Computed values

* sublimation 1/2 Er2(OtBu)2(C5H5)4(s) → ErC14H19O(g), molecular solid, space group: P21/c, formula units per primitive cell: 2: PBE0-D4//rev-vdW-DF2 (remark: the same calculation in rev-vdW-DF2 missed its lab check on differences between like compounds) E_sub (no ZPE or thermal corrections) 167.2 kJ mol⁻¹, enthalpy of sublimation at 298 K 157.9 kJ mol⁻¹
* solid MnSn(C12H26N2)(C5H5)(CO)2 (C12H26N2 has SMILES CC([N-]C(C)(C)C)C(C)[N-]C(C)(C)C), molecular crystal, SG P21/c, 4 f.u./primitive cell, disordered structure treated as ordered: r2SCAN+rVV10//rev-vdW-DF2 (remark: the same calculation in rev-vdW-DF2 missed its lab check on differences between like compounds) E_sub (no ZPE or thermal corrections) 150.3 kJ mol⁻¹, enthalpy of sublimation at 298 K, estimated as the static sublimation energy minus 2RT 145.3 kJ mol⁻¹
* solid Re(C12H21N2)O3 (C12H21N2 has SMILES Cc1c(C(C)(C)C)n[n-]c1C(C)(C)C), molecular solid, space group: P21/c, formula units per primitive cell: 4: r2SCAN-D4//rev-vdW-DF2 (remark: the same calculation in rev-vdW-DF2 missed its lab check on differences between like compounds) E_sub (no ZPE or thermal corrections) 122.3 kJ mol⁻¹, enthalpy of sublimation at 298 K, estimated as the static sublimation energy minus 2RT 117.3 kJ mol⁻¹, D4 dispersion contribution to the static sublimation energy 67.6 kJ mol⁻¹
* solid Ru(C17H29)(CO)2H (C17H29 has SMILES CC(C)c1c[c-](C(C)C)c(C(C)C)c1C(C)C), molecular crystal, SG C2/c, 4 f.u./primitive cell, disordered structure treated as ordered: r2SCAN+rVV10//rev-vdW-DF2 (remark: the same calculation in rev-vdW-DF2 missed its lab check on differences between like compounds) E_sub (no ZPE or thermal corrections) 124.1 kJ mol⁻¹, enthalpy of sublimation at 298 K 119.6 kJ mol⁻¹